Computed values

hydroxylated monoclinic HfO2(-111), with 2.3 terminal OH and 2.3 bridging OH per nm², surface O atom (bonded to 3 Hf, and to Al of the adsorbate; 1.4 Å below the adsorbate-free surface's top heavy atom) beside intact adsorbed AlHMe2, coverage 0.76 per nm²
functional: r2SCAN ΔSCF on r2SCAN+rVV10 geometries
remark: its lab check passed, but had no case like this; a bond of the surface opens
binding energy E$_b$ of the oxygen 1s level with respect to the vacuum level of the surface without adsorbates (calibrated to one measured line): 535.15 eV
E$_B$(O 1s) − E$_B$(substrate O 1s): -0.05 eV
initial-state term of ΔE$_B$(O 1s) relative to the substrate line: -0.26 eV
O 1s final-state shift vs. the substrate line: 0.21 eV

hydroxyl-terminated α-Al$_2$O$_3$(0001) at a bridging OH coverage of 15.3 nm⁻², O atom (in C5CrO5; bonded to C; 5.4 Å above the adsorbate-free surface's top heavy atom) of the adsorbed product of the step Cr(CO)6 → Cr(CO)5* + CO, coverage = 0.73/nm2
functional: HSE06 ΔSCF on r2SCAN+rVV10 geometries
remark: its lab check passed, but had no case like this; the product may have lower forms
binding energy E$_b$ of the oxygen 1s level with respect to the vacuum level of the surface without adsorbates (calibrated to one measured line): 537.37 eV
E$_B$(O 1s) − E$_B$(substrate O 1s): 3.21 eV

trimethylsilylated α-cristobalite SiO$_2$(101) (2.4 OSiMe3/nm², 2.4 OH/nm²), O atom (in a molecule with no bond to the surface; bonded to C and Hf) of intact adsorbed Hf(MeCp)2Me(OMe), coverage = 0.61/nm2
functional: PBEsol ΔSCF on r2SCAN+rVV10 geometries
remark: its lab check passed, but had no case like this; one of several forms of this termination
binding energy E$_b$ of the oxygen 1s level with respect to the vacuum level of the surface without adsorbates (calibrated to one measured line): 535.61 eV
E$_B$(O 1s) − E$_B$(substrate O 1s): -1.61 eV

hydroxylated ($\bar{1}$11) face of monoclinic-phase ZrO$_2$ bearing 4.5 bridging OH groups per square nanometer, surface O atom (bonded to H and Zr; accepting an H bond from N, accepting an H bond from O; 0.4 Å above the adsorbate-free surface's top heavy atom) beside intact adsorbed NH3, coverage = 0.75/nm2
functional: PBEsol ΔSCF on r2SCAN+rVV10 geometries
remark: its lab check passed, but had no case like this; a bond of the surface opens
binding energy E$_b$ of the oxygen 1s level with respect to the vacuum level of the surface without adsorbates (calibrated to one measured line): 535.58 eV
E$_B$(O 1s) − E$_B$(substrate O 1s): 0.75 eV